According to r²SCAN+SOC, a hafnium atom occupying a zirconium lattice site (14-fold site) in trigonal Bi2RuZr6 [P31m] (1 out of 18) (remark: doubtful: it includes the strain energy of another functional's geometry) has a substitution energy of 0.1 eV.

According to PBEsol, a tungsten atom occupying a zirconium lattice site in orthorhombic HfSi8TiZr2 [Amm2] (1 out of 8) has a substitution energy of 2.5 eV.

According to MACE-MPA-0 (machine-learned potential), a lithium atom occupying a palladium lattice site in cubic Al2Pd [Fm-3m] (1 out of 8) has a substitution energy of 2.6 eV.

According to r2SCAN, a tungsten atom occupying a molybdenum lattice site (8-fold site) in hexagonal CGe3Mo5 [P63/mcm] (1 out of 20) has a substitution energy of 0.6 eV.

According to PET-OMAD-S+D3(BJ) (machine-learned potential), a phosphorus atom occupying a germanium lattice site in orthorhombic GeSi3Sn4 [Amm2] (1 out of 4) has a substitution energy of 0.0 eV.

According to HSE06+D3(BJ), a sulfur atom occupying a tellurium lattice site in orthorhombic Ga4Se3Te [Pmn21] (1 out of 4) (remark: doubtful: it includes the strain energy of another functional's geometry) has a substitution energy of -1.0 eV.

At the MS-PBEl level, an indium atom occupying a silicon lattice site (10-fold site) in orthorhombic pentatantalum trisilicide (Ta5Si3) [Fmmm] (1 out of 12) (remark: doubtful: it includes the strain energy of another functional's geometry) shows a substitution energy of 1.8 eV.

At the r2SCAN level, Ge substituting for As (site 3 of 4) in InAl4PAs4 [R3m] (1 in 16) shows a substitution energy of 2.0 eV.

At the HSE06 level, a strontium atom occupying a potassium lattice site in β-KP2SbSe6 (1 out of 4) (remark: doubtful: it includes the strain energy of another functional's geometry) shows a substitution energy of -1.0 eV.

At the r²SCAN+SOC level, a platinum atom occupying a niobium lattice site (site 2 of 2) in hexagonal niobium diselenide (NbSe2) [P63/mmc] (1 out of 16) (remark: doubtful: it includes the strain energy of another functional's geometry) shows a substitution energy of 2.4 eV.

According to PBEsol, iridium at a substitutional site in α-titanium (1 out of 36) has a substitution energy of -1.1 eV.

At the PBEsol level, Nb substituting for Pb in galena (PbS) [Fm-3m] (1 in 16) (remark: doubtful) shows a substitution energy of 1.2 eV.